crystal & symmetry & functional & electron band mass [mₑ] \\
\hline
Au2SnSSe2 & Cmc21 & r²SCAN & 0.50 \\